Simulation summary

the reaction HBr* + O* → OH* + Br* on Si-terminated tetragonal MoSi2(112) by harmonic transition-state theory on r2SCAN+rVV10//rev-vdW-DF2 (remark: the same calculation in rev-vdW-DF2 missed its lab check on barriers; the surface itself rearranges) -> log10 of the forward reaction rate per site in s⁻¹ at unit coverages and 200 °C 13.0, log10 of the forward reaction rate per site in s⁻¹ at unit coverages and 300 °C 12.7, log10 of the forward reaction rate per site in s⁻¹ at unit coverages and 400 °C 12.6, log10 of the reverse reaction rate per site in s⁻¹ at unit coverages and 300 °C -3.1
gas-phase abstraction Rh(MeCp)(chd) + H → Rh(cyclo[C(CH2)CHCHCHCH])(chd) + H2, chd: 1,3-cyclohexadiene by ωB97X-D3(BJ) -> reacting C-H bond length in reactant 1 1.10 Å, Mayer bond order in reactant 1 of the C–H bond involved in the reaction 0.96, first reactant's Hirshfeld charge on rhodium 0.33 e, Hirshfeld charge of the reaction-site C atom in the first reactant -0.11 e
surface of amorphous InGaZnO4, initially clean, with HF adsorbed at an areal density of 12.0 nm⁻², 1.16 nm² cell by r2SCAN+rVV10 (remark: a rebuilt layer, which a real surface needn't reach; one patch of a glass that a learned potential made) -> number of broken back bonds per cell 11
the gas-phase dissociative ionization e⁻ + PH2(SMe) → PH2 + SMe⁺ + 2 e⁻ by PBE0-D3(BJ)//ωB97X-D3(BJ) (remark: not checked against measurements) -> thermochemical threshold Eth(0 K) 11.80 eV
SiCH3 adsorbed on Ru/Si-terminated CsCl-type RuSi(110) by rev-vdW-DF2 (remark: this method missed its lab check) -> formation energy referenced to gas-phase CH4, SiH4 and H2 -0.45 eV
H-terminated Si(001)-(2×1) with a single C atom as the dimer partner of the first atom, reaction H* + H* → H2(g) (recombinative desorption) at neighbouring atoms of two dimers in one row (Si-H and Si-H), 2.36 nm² cell by rev-vdW-DF2//r2SCAN+rVV10 (remark: not checked against measurements) -> ΔE_rxn (separated products) 2.31 eV, reaction energy with products still adsorbed 2.24 eV, desorption energy E_des (gaseous product) 0.07 eV
GaAs (F-43m), As knock-on, bonded to 4 Ga, 144-atom cell at 0 K, kicked about 3° off [-1-1-1], 3° from pointing at a bonded neighbour, on a line that passes 0.1 Å from the Ga atom 2.5 Å ahead, one trajectory after a recoil of 10.9 eV by HSE06 on r2SCAN geometries (remark: not checked against measurements) -> maximum potential energy along the trajectory relative to the perfect crystal 9.18 eV
N-doped amorphous In-Ga-O (one N_O, In:Ga = 1:2), Fermi level at the conduction band minimum, against ½N2 and ½O2 by HISS (remark: a learned potential made the glass; not checked against measurements, and a related check on crystals missed) -> site-to-site standard deviation of the formation energy in charge state +1 0.55 eV, site-to-site standard deviation of the formation energy in charge state -1 0.48 eV
AlN (P63mc), N knock-on, wurtzite structure, bonded to 4 Al, 192-atom cell at 0 K, kicked along [0.11 0.08 -0.19 -1], 10° from pointing at a bonded neighbour, on a line that passes 0.3 Å from the Al atom 1.9 Å ahead, one trajectory after a recoil of 51.4 eV by HSE06 on r2SCAN geometries (remark: not checked against measurements) -> maximum potential energy along the trajectory relative to the perfect crystal 36.83 eV
wurtzite GaN containing 16.7 at.% yttrium relative to total cations, (0001) film at +1% biaxial strain, one quasi-random Ga40Y8N48 cell, single domain by r2SCAN+rVV10 (remark: this method missed its lab check) -> d33,f along the film normal 5.82 pm/V
isolated neutral Sc–Cr diatomic system, lowest electronic state found, classical scattering by the repulsive part of the potential, Sc striking Cr at rest, by laboratory energy by scalar-relativistic r2SCAN (remark: not checked against measurements) -> Sn(E = 186 eV) 277 eV Å², Sn(E = 559 eV) 503 eV Å², Sn(E = 1865 eV) 903 eV Å², Sn(E = 5594 eV) 1300 eV Å²
clean TiN(100) slab, N atom (bonded to 2 C and Si) of intact adsorbed SiH(NMe2)3, coverage 0.86 per nm² by r2SCAN ΔSCF on r2SCAN+rVV10 geometries (remark: its lab check passed, but had no case like this) -> N 1s BE shift from the substrate line (initial-state part only) 0.33 eV
amorphous In-Ga-Zn oxide (In:Ga:Zn = 5:1:6), O atom (bonded to 2 In and 1 Zn; 3.79 Å from the defect) at interstitial H (charge -1; as a hydroxyl; nearest metals Zn at 2.4 Å, Zn at 2.5 Å, In at 2.5 Å, Zn at 2.5 Å and In at 2.9 Å) by HSE06 on r2SCAN geometries (remark: such values missed their lab check; a learned potential made the glass; metals trap two of the electrons, and in HSE06 such forms are almost never as stable as charge +1; includes a lasting rearrangement of the glass) -> oxygen-17 quadrupolar coupling C_Q 4.64 MHz
rock salt GaN with Sc on 41.7% of the cation sites, stress-free, one quasi-random Ga28Sc20N48 cell by r²SCAN (remark: the same calculation in r2SCAN+rVV10 missed its lab check) -> relative energy (wurtzite phase = 0) 265.3 meV per formula unit
wurtzite BeO, Zn at the Be position (Zn_Be), charge -2 by r²SCAN -> Zn off-centering distance d_off 0.15 Å
amorphous SiO2 surface with an OH density of 4.1 nm⁻², reaction O-H* + SiH(NMe2)3 → O-Si(NMe2)3* + H2 (SiH(NMe2)3 = tris(dimethylamino)silane), 1.45 nm² cell, gas at 10 Pa by transition-state theory on optB88-vdW//r2SCAN+rVV10 (remark: r2SCAN+rVV10 missed its lab check on sticking probabilities; one patch of a glass that a learned potential made; the slab has a lower form; with estimated vibrations) -> log k (base 10, k in s⁻¹) for the surface reaction from the adsorbed state at 250 °C -1.5